Calculated properties

ωB97M-V//ωB97X-D3(BJ) run on gaseous WO(OH)2, name: dihydroxooxotungsten (remark: not checked against measurements; spin-contaminated) finished: anion vertical detachment energy = 1.49 eV
RPBE//r2SCAN+rVV10 run on (0001) surface of fluorinated α-Al2O3, 15.3 F atoms/nm², reaction Al* + 3 F* + 2 SiBr4(g) → Al vacancy + AlFBr2(g) + 2 SiFBr3(g) at a top Al atom (originally bonded to 3 O and 3 F), 1.37 nm² surface cell (remark: r2SCAN+rVV10 missed its lab check on which materials etch) finished: overall reaction energy per atom removed = 1.92 eV
TASK run on an O vacancy with added 2 Cl near the interface of amorphous SiO2 on amorphous InGaZnO4, 0.8 Å into the amorphous InGaZnO4 from interface 1 (remark: one site in one model; one charge is only metastable; includes a wider rearrangement of the stack; its depth differs with its charge; the same calculation in HSE06 missed its lab check) finished: +2/+1 CTL referenced to the VBM of amorphous InGaZnO4 = -0.51 eV, +2/0 CTL referenced to the VBM of amorphous InGaZnO4 = -0.12 eV
RPBE//r2SCAN+rVV10 run on adsorbate-free hexagonal La2O3(0001) surface, reaction La(OCH3)* + CH3OH(g) → La(OCH3)2* + H* (on O) at a top La atom (originally bonded to 6 O), 1.20 nm² surface cell (remark: not checked against measurements) finished: energy of reaction for ligand uptake = -0.42 eV
HSE06 hybrid DFT run on O vacancy with added F near the amorphous HfO2/amorphous InGaZn4O7 interface, at a depth of 0.1 Å in amorphous InGaZn4O7 from interface 2 (remark: one site in one model) finished: integrated spin density in charge state +1 = 0.00 μB, shortest bond length of the F atom, to Hf, charge state +1 = 2.063 Å, Q(F) from IAO analysis, charge state +1 = -0.52 e
r2SCAN+rVV10//rev-vdW-DF2 run on the reaction ScCp2Cl* + Al(N(CH3)2)2* → ScCp2* + Al(N(CH3)2)2Cl* on Al/Sc-terminated Al3Sc(111) (remark: this method puts whole depositions too far uphill) finished: reaction energy E_rxn, non-interacting separate adsorbates = -0.10 eV
ωB97M-V//ωB97X-D3(BJ) run on the gas-phase addition WO2Cl2 + NH3 → W(NH2O)(OH)Cl2 (remark: not checked against measurements; DFT didn't confirm the whole path; part of the path wasn't followed, so the barrier may be higher; strong spin-orbit coupling is left out) finished: enthalpy of the singlet transition state for step 2 of 2 relative to the separated reactants at 298 K = 363.1 kJ/mol
binary-encounter-Bethe (BEB) theory on Hartree-Fock orbitals with an ωB97M-V threshold run on gaseous SnHEt3, name: triethylhydridotin (remark: not checked against measurements) finished: rate coefficient for ionization by electron impact (Maxwell–Boltzmann distribution, k_BT_e = 2 eV) = 6.4e-16 m³/s, rate coefficient for ionization by electron impact (Maxwell–Boltzmann distribution, k_BT_e = 3 eV) = 4.8e-15 m³/s, rate coefficient for ionization by electron impact (Maxwell–Boltzmann distribution, k_BT_e = 5 eV) = 3e-14 m³/s, rate coefficient for ionization by electron impact (Maxwell–Boltzmann distribution, k_BT_e = 10 eV) = 1.5e-13 m³/s
ωB97M-V/C-PCM//B3LYP-D4 run on aqueous cleavage of the Si-O bond of Si(OSiH3)2(CH3)-OSiH3 (a cluster model of a low-k organosilicate) by H2O2 (keeping its O-O bond), 3 added explicit waters, c(etchant) = 1 mol/L, along the associative path (remark: this method missed its lab check) finished: ΔG(separated reactants → reactant complex) at 25 °C = 34.4 kJ/mol, ΔGIM relative to the sum of the isolated reactants (adduct intermediate, T = 25 °C) = 116.2 kJ/mol, Gibbs free energy of the product complex relative to the separated reactants at 25 °C = 47.2 kJ/mol
HSE06 + Boltzmann transport with a constant relaxation time run on Cd2PdCa (Pnma), r2SCAN-optimized geometry with lattice parameters c < a < b (remark: the same calculation in r2SCAN missed its lab check on Hall coefficients for a constant mean free path; the mean Hall coefficient's sign depends on the scattering that is assumed) finished: low-field ordinary Hall constant at 295 K for a field applied along the a direction (positive if hole-like) = -3.18 ×10⁻¹⁰ m³/C, ordinary low-field Hall coefficient RH for B ∥ b at 295 K (negative for electrons) = -0.991 ×10⁻¹⁰ m³/C, normal Hall coefficient at 295 K in a weak magnetic field parallel to c (negative for n-type conduction) = 1.93 ×10⁻¹⁰ m³/C, ordinary Hall coefficient R0 in the weak-field limit at 295 K, averaged over directions (negative for electron-like carriers) = -0.747 ×10⁻¹⁰ m³/C
harmonic transition-state theory on rev-vdW-DF2 run on the reaction CCHCHCHCCHCH2CO* + O* → CCHCHCHCCCH2CO* + OH* on Rh(211) (remark: this method missed its lab check on barriers) finished: log10 of the forward rate constant in s⁻¹ at 200 °C, per site at unit coverages = -1.3, log10 of the forward rate constant in s⁻¹ at 300 °C, per site at unit coverages = 1.4, log10 of the forward rate constant in s⁻¹ at 400 °C, per site at unit coverages = 3.3, log10 of the site-normalized backward rate constant in s⁻¹ at unit coverages, 300 °C = -1.1
rev-vdW-DF2 run on NbI3 on the Si-terminated (10-12) surface of NbSi2 (remark: this method missed its lab check on binding energies; the surface itself rearranges) finished: G_ads (harmonic), 10 Pa, 200 °C = -3.58 eV, G_ads (harmonic), 10 Pa, 300 °C = -3.27 eV, G_ads (harmonic), 10 Pa, 400 °C = -2.96 eV
B2GP-PLYP-D3(BJ)//ωB97X-D3(BJ) run on gas-phase dissociative electron attachment e⁻ + In(SiMe3)Cl2 → In(SiMe3)Cl⁻ + Cl (remark: not checked against measurements) finished: thermodynamic threshold energy at 0 K = 2.01 eV
r2SCAN meta-GGA run on low-density amorphous InGaZnO4 (5.24 g/cm³), In atom (bonded to 6 O; 3.85 Å from the defect) at an O vacancy holding two H (charge +2; as one H on metal and a hydroxyl; the missing O was bonded to 2 In and 1 Ga; nearest metals Ga at 1.8 Å, In at 2.3 Å, In at 2.4 Å, Ga at 3.2 Å and In at 3.4 Å) (remark: such values missed their lab check, which had only other elements; a learned potential made the glass) finished: ¹¹⁵In quadrupolar coupling constant C_Q = 176 MHz, electric field gradient asymmetry parameter = 0.23
ωB97M-V//ωB97X-D3(BJ) run on removal of CO from gaseous Mo(CO)3 to leave Mo(CO)2 (remark: not checked against measurements; a ground state's spin is unsure) finished: bond dissociation energy at 0 K = 2.36 eV
transition-state theory on rev-vdW-DF2//r2SCAN+rVV10 run on clean Mo(110), reaction MoCl5 → MoCl4* + Cl* at a full inhibitor layer of trichloro(propyl)silane (bound by Si(nPr)Cl3 → SiC3H7* + 3 Cl*; 2.0 per nm²), less one molecule per cell,, supercell area 1.54 nm², p_gas = 10 Pa (remark: not checked against measurements; an unconfirmed saddle; its electronic state is in doubt; the inhibitors move aside, over an unknown barrier; the product can fall back, so it assumes a further step that takes 1 s; the reference layer relaxed to a lower form; with estimated vibrations) finished: base-10 logarithm of the per-site net rate in s⁻¹ at 250 °C, assuming no competing reactions = 2.9, base-10 logarithm of the per-site net rate in s⁻¹ at 400 °C, assuming no competing reactions = 2.2, base-10 logarithm of the per-site net rate in s⁻¹ at 550 °C, assuming no competing reactions = 1.8
ωB97M-V//ωB97X-D3(BJ) run on gaseous ZnH(NHtBu), name: (tert-butylamido)hydridozinc (remark: the ion is at best metastable) finished: Zn 4s character of the excess-electron orbital in the relaxed anion = 33 %, H 1s character of the excess-electron orbital in the relaxed anion = 15 %, share of the attached electron's orbital in the relaxed anion not accounted for by the isolated atoms' occupied shells = 44 %, excess-electron orbital RMS radius (optimised anion) = 2.5 Å
DFT (PBEsol) run on CoSi2 (Fm-3m), fluorite, under uniaxial compressive stress in the [110] direction (remark: past the first instability in r2SCAN) finished: compressive load per unit instantaneous area at 22% axial shortening = 14.4 GPa
LAK on r2SCAN geometries run on amorphous In-Ga-Zn oxide (In:Ga:Zn = 3:1:2), hydroxyl's H at interstitial H (charge -1; with two electrons trapped on metals) (remark: such values missed their lab check, which had only other elements; a learned potential made the glass; most sites may ionize in a larger cell; some sites aren't minima in HSE06; some sites include a lasting rearrangement of the glass; most sites are probably less stable than at charge +1) finished: ²H quadrupole coupling e²qQ/h (C_Q), average magnitude over 20 sites = 0.250 MHz, magnitude of the ²H NQCC C_Q, lowest of 20 sites = 0.139 MHz, magnitude of the ²H NQCC C_Q, highest of 20 sites = 0.295 MHz, 1σ spread in the magnitude of C_Q(²H) across 20 sites = 0.034 MHz, mean magnitude of the ²H quadrupolar coupling constant C_Q over the 6 sites whose O is bonded to 2 In and 1 Zn = 0.263 MHz, mean magnitude of the ²H quadrupolar coupling constant C_Q over the 3 sites whose O is bonded to 1 In and 1 Ga = 0.274 MHz
r2SCAN-D4//ωB97X-D3(BJ) run on the gas-phase dissociative ionization e⁻ + CFCl2Br → CFClBr + Cl⁺ + 2 e⁻ finished: thermodynamic threshold energy at 0 K = 16.05 eV
r2SCAN+rVV10 run on 3-atom Fe cluster on bare Ti-terminated TiN(111), lowest-energy isomer identified, without surface reaction (remark: this method missed its lab check; the program warned about an electronic state; the slab's magnetism may be an artefact) finished: Eb = [n E_adatom/slab − E_cluster/slab − (n − 1) E_slab]/n = 0.31 eV, adatom detachment energy (one atom, final state an isolated adatom) = 0.67 eV, ΔE per atom relative to bulk metal = 0.63 eV, cluster binding energy per atom with respect to atoms in vacuum (> 0 if bound) = 4.26 eV
HSE06 hybrid DFT run on Si vacancy defect near the (001) Si/Si4O5N2 interface, on the Si side, 8.9 Å from interface 2, site with 4 Si nearest neighbors, Fermi level at the Si valence band maximum, Si reservoir (remark: one site in one model; a nearby site is lower; a lower state of another sort isn't counted; a broken-symmetry spin state; not checked against measurements) finished: defect formation energy in charge state 0 = 4.22 eV
harmonic transition-state theory on optB88-vdW//rev-vdW-DF2 run on reaction CH3C(CH2)CH2* → tmm* + H* on Si-terminated tetragonal WSi2(112), tmm: trimethylenemethane (remark: the same calculation in rev-vdW-DF2 missed its lab check on barriers) finished: log10 of the forward rate coefficient in s⁻¹ at 200 °C = 4.0, log10 of the forward rate coefficient in s⁻¹ at 300 °C = 5.6, log10 of the forward rate coefficient in s⁻¹ at 400 °C = 6.7, log10 of the site-normalized backward rate constant in s⁻¹ at unit coverages, 300 °C = 2.2
DFT (PBEsol) run on antipolar Pbca ZrO2 co-doped with 6.25% Y and 6.25% Sc on the cation sublattice and charge-compensated by 3.12% vacancies on the O sublattice, stress-free, Zr28Y2Sc2O62 SQS supercell, one configuration (remark: not checked against measurements) finished: smallest of the three pseudocubic lattice parameters = 5.061 Å, intermediate pseudocubic lattice constant = 5.099 Å, maximum pseudocubic lattice parameter = 5.229 Å